Simulation summary

- monoclinic BaB$_{2}$S$_{4}$ in Cc: HSE06 with spin-orbit coupling where it matters, at 300 K electron density-of-states effective mass (HSE06) 2.18 m0
- monoclinic strontium phosphide (SrP$_{3}$) in C2/m: HSE06 with spin-orbit coupling where it matters, at 300 K electron density-of-states effective mass (HSE06) 0.55 m0